In3GaBr4 in Pm
functional: HSE06
computed direct gap Eg^dir: 1.66 eV

cubic EuNb2O6Sr in Fm-3m
functional: r²SCAN
volume: 13.1 Å³ per atom

monoclinic HgIr2O6 in C2/m
functional: r²SCAN
max. atomic moment: 0.64 Bohr magnetons
μ_0M_s: 0.00 T
energetic preference for ferromagnetism over the lowest-lying alternative ordering: -50 meV per magnetic atom

TlSe-type InKS2
functional: HSE06
computed direct gap Eg^dir: 3.26 eV

monoclinic Mn(HCO3)2 in C2/c
functional: r2SCAN+U+rVV10
energetic preference for ferromagnetism over the lowest-lying alternative ordering: -3.8 meV per magnetic atom

trigonal MgS2Sc in P-3m1
functional: r²SCAN
shear elastic modulus: 58 GPa
Young's modulus: 144 GPa

triclinic Co5O12P3 in P1
functional: r²SCAN
D_calc: 3.48 g cm⁻³
cohesive energy of the solid: 5.11 eV/atom

orthorhombic AuCNaO3 in Cmmm
functional: HSE06+D3
computed VBM–CBM gap: 1.46 eV

cubic BaNi2O6Th in Fm-3m
functional: r2SCAN+U
volume: 11.5 Å³ per atom

cubic F6Rb3Sc in Fm-3m
functional: HSE06
formation energy: -3.40 eV/atom

triclinic B2Li5N4Na in P-1
functional: HSE06
volume: 10.2 Å³ per atom

monoclinic KPdS2 in C2/m
functional: r²SCAN
volume: 23.4 Å³ per atom

ThSbN in P4/nmm, compare: mixture
functional: BEEF-vdW against the same mixture
ΔE vs. competing-phase mixture (BEEF-vdW): -5 meV per atom

orthorhombic Rb2S2Zn in Ibam
functional: r²SCAN
D_calc: 3.46 g cm⁻³
decomposition energy ΔEd (compound minus competing phases): -51 meV per atom
cohesive energy of the solid: 3.03 eV/atom

monoclinic B2Ni2TaW in P2_1/m
functional: PBE
formation energy: -0.50 eV/atom

Ca6Pt3Ge in P63mc
functional: PBE
D_calc: 5.94 g cm⁻³
decomposition energy ΔEd (compound minus competing phases): 84 meV per atom
cohesive energy of the solid: 3.90 eV/atom
electronic density of states at the Fermi level N(EF): 0.45 per eV per atom

trigonal I6Na3Sc in P-31c
functional: HSE06
computed direct gap Eg^dir: 3.61 eV

rhombohedral Bi2Br9K3 in R32
functional: r2SCAN+rVV10
volume: 40.0 Å³ per atom

rhombohedral Fe5Si2Ti in R-3m
functional: r2SCAN+rVV10
D_calc: 7.30 g cm⁻³
decomposition energy ΔEd (compound minus competing phases): 46 meV per atom
cohesive energy of the solid: 5.24 eV/atom
electronic density of states at the Fermi level N(EF): 0.23 per eV per atom

TlFeI3 in Pnma
functional: r2SCAN+U
max. atomic moment: 3.63 Bohr magnetons
μ_0M_s: 0.00 T
energetic preference for ferromagnetism over the lowest-lying alternative ordering: -2 meV per magnetic atom

orthorhombic AsFeLiO4 in Imma
functional: r2SCAN+U
magnetic moment: 0.00 μB/atom

KGaO2 in P212121
functional: PBEsol, Reuss's bound at 300 K
BR (300 K, PBEsol): 56 GPa

cubic Al6Ga7U4 in Im-3m
functional: PBE
energetic preference for ferromagnetism over the lowest-lying alternative ordering: -113 meV per magnetic atom

orthorhombic B4Ir5La2 in Fmmm
functional: PBE
magnetic moment: 0.00 μB/atom

monoclinic Na2Ni3O6 in C2/m
functional: r2SCAN+U
volume: 10.4 Å³ per atom

orthorhombic CuRb2Se4Ta in Fddd
functional: PBE
D_calc: 4.64 g cm⁻³
decomposition energy ΔEd (compound minus competing phases): 8 meV per atom
cohesive energy of the solid: 3.93 eV/atom

V3As4O15 in Cm
functional: r2SCAN+U
D_calc: 3.97 g cm⁻³
decomposition energy ΔEd (compound minus competing phases): 46 meV per atom

hexagonal LiPSr in P6_3/mmc
functional: HSE06
computed VBM–CBM gap: 2.08 eV

LuMgPt in Pnma
functional: r²SCAN
D_calc: 10.79 g cm⁻³
decomposition energy ΔEd (compound minus competing phases): -89 meV per atom
cohesive energy of the solid: 4.93 eV/atom
electronic density of states at the Fermi level N(EF): 0.40 per eV per atom

tetragonal Ni2O4Y in I4_1/a
functional: r²SCAN
remark: the magnetic order is undecided
max. atomic moment: 0.48 Bohr magnetons
μ_0M_s: 0.16 T
abs(P(EF)): 100 %
energetic preference for ferromagnetism over the lowest-lying alternative ordering: 1 meV per magnetic atom

cubic HgPdSn in F-43m
functional: r²SCAN
magnetic moment: 0.00 μB/atom

trigonal CaMn2O2S2Sr in P3m1
functional: r²SCAN
stabilisation energy of the lowest-energy order found (collinear or non-collinear) with respect to the candidate's own magnetic order: 14.4 meV per magnetic atom
non-collinear energy gain ΔE at fixed cell and atomic positions: 13.4 meV per magnetic atom
angle between the closest noncollinear magnetic moments: 120 °
E(lowest collinear) − E(noncollinear): 12.0 meV per magnetic atom
E(lowest coplanar or collinear) − E(noncoplanar): 0.0 meV per magnetic atom
ΔE = E(FM) − E(lowest order, noncollinear included): 126 meV per magnetic atom